First-principles data

PBEsol on r2SCAN geometries run on trigonal Al3Ni2 (P-3m1, trigonal), La diffusion via vacancies, on the Ni sublattice, in a pair with one Ni vacancy (remark: not checked against measurements; the host rearranges differently round the pair and the lone vacancy; in the lowest pair an atom of Al has filled the Ni vacancy and left its own site empty) finished: Eb(solute–vacancy), with Eb > 0 for attraction = 1.06 eV
r2SCAN run on a Ga vacancy near the interface of pseudomorphic Al0.5Ga0.5N on GaN(0001), 3.5 Å into the Al0.5Ga0.5N from interface 2, the N face, (000-1), of GaN against Al0.5Ga0.5N, at a site bonded to 4 N (remark: one site in one model; the defect moves or rebonds away from this site; the same calculation in HSE06 missed its lab check) finished: disproportionation energy U_eff for 2 D^q → D^(q+1) + D^(q−1), q = +3 = 0.88 eV
r2SCAN on HSE06 geometries run on monoclinic hafnium(IV) oxide, (Sc_{Hf}–W_{Hf}) defect complex, charge -1, spin 1, about C1 symmetry, nucleus: O with 2 Hf at 2.04 to 2.10 Å and 1 W at 2.06 Å, 2.06 Å from the atom with the most spin finished: oxygen-17 quadrupole coupling constant (QCC) = -2.72 MHz, N↑ − N↓ in the atom's Voronoi cell = 0.087 electrons
r2SCAN+rVV10 on r2SCAN geometries run on interstitial Pt atom in amorphous hydrogenated silicon carbonitride, a-SiCN:H, containing 39 at.% H, charge q = +2, EF − E_VBM = Eg/2, mean of the per-cell minimum-energy sites (remark: not checked against measurements; the glass is a bond-switching model; the glass settled further in some cells) finished: formation energy in the Pt-rich limit (bulk Pt reference) = 3.76 eV, solution energy relative to a free Pt atom = -2.35 eV
r2SCAN run on zinc-blende carborundum, Cl_{C}, overall spin moment 1 μB when the defect charge is +2, 0 μB when it is +1 (remark: such barriers missed their lab check, and real ones can be far lower) finished: classical barrier to electron trapping by the defect in charge state +2, from configuration-coordinate curves = 0.21 eV, Marcus barrier for electron capture in charge state +2 = 0.19 eV
r2SCAN on HSE06 geometries run on diamond cubic Si (Fd-3m), Au on Si's site next to Ge on Si's site, charge +1, spin 1, about Cs symmetry, nucleus: Si with 4 Si at 2.35 to 2.36 Å, 5.95 Å from the atom with the most spin, mean of 2 alike (remark: the ground state is unsure) finished: N↑ − N↓ in the atom's Voronoi cell = 0.035 electrons
RPBE//rev-vdW-DF2 run on SiHOCH(CH3)2(a) → CH3CH(CH3)O(a) + SiH(a), Ti5Si3(0001), Si/Ti termination (remark: the program warned about an electronic state; the barrier may be too low, as DFT didn't follow the whole path) finished: activation barrier relative to the adsorbed reactant = 0.28 eV
binary-encounter-Bethe (BEB) theory on G0W0 levels//ωB97X-D3(BJ) run on gaseous SnMe(OH), name: hydroxo(methyl)tin (remark: not checked against measurements) finished: electron kinetic energy at the ionisation cross-section peak (E_peak) = 67 eV